yttrium actinium fluoride (YAcF6) [Pmn21] by r2SCAN+rVV10 → bulk modulus 99 GPa
BaBeSiO4 [Cm] by r2SCAN → bulk modulus 96 GPa
rhombohedral K2LiAlF6 by r2SCAN → bulk modulus 52 GPa
KLu(SeO4)2 [R-3] by r2SCAN → bulk modulus 18 GPa
Sc-Pt-Bi compound ScPtBi [F-43m] by r2SCAN → bulk modulus 110 GPa
Sc-Pt-Sn compound ScPtSn [P-62m] by r2SCAN → bulk modulus 130 GPa
YNiGe [Pnma] by r2SCAN → bulk modulus 112 GPa
RuPS [P21/c] by PBE → bulk modulus 173 GPa
ordered Hf0.5Zr0.5B4 [Amm2] by r2SCAN → bulk modulus 244 GPa
Sc-Ru-Pd-Al compound ScRu2Pd2Al3 [R3m] by r2SCAN → bulk modulus 181 GPa
Co4BP3 [Pm] by r2SCAN → bulk modulus 226 GPa
VBN2 [C2/m] by r2SCAN → bulk modulus 140 GPa
NaNi2P [P63/mmc] by r2SCAN → bulk modulus 63 GPa
RbICl2 [Pa-3] by r2SCAN → bulk modulus 10 GPa
Tb-Re-Os compound Tb2ReOs3 [P63/mmc] by PBE → bulk modulus 209 GPa
calcium niobium oxide (CaNb2O4) [Pmc21] by r2SCAN → bulk modulus 160 GPa
half-Heusler MnPtSb by r2SCAN → bulk modulus 118 GPa
lanthanum cobalt germanide (LaCoGe3) [I4mm] by r2SCAN → bulk modulus 103 GPa
gadolinium copper antimonide (GdCuSb2) [P4/nmm] by r2SCAN → bulk modulus 74 GPa
cesium lanthanum sulfide (CsLaS2) [R-3m] by r2SCAN+rVV10 → bulk modulus 42 GPa
alpha-TiO [C2/m] by r2SCAN → bulk modulus 213 GPa
lithium calcium phosphide (LiCaP) [P63/mmc] by r2SCAN → bulk modulus 54 GPa
Gd-Cd compound GdCd3 [P63/mmc] by r2SCAN → bulk modulus 61 GPa
V-Co-Be compound VCo2Be [Fm-3m] by r2SCAN → bulk modulus 205 GPa
MnP-type PdSn by r2SCAN → bulk modulus 108 GPa
Eu3S2F4 [I4/mmm] by r2SCAN → bulk modulus 88 GPa
europium lutetium beryllium silicide (Eu2LuBe2Si4) [Amm2] by r2SCAN → bulk modulus 81 GPa
NiCoPt2O6 [Cmmm] by r2SCAN+U → bulk modulus 228 GPa
Li4BN2H [Immm], non-spin-polarized by r2SCAN → bulk modulus 61 GPa
silver barium yttrium telluride (AgBaYTe3) [Cmcm] by r2SCAN → bulk modulus 38 GPa
LaCeOs4 [R-3m] by r2SCAN → bulk modulus 205 GPa
Ni6ZnSn [Fm-3m] by r2SCAN → bulk modulus 187 GPa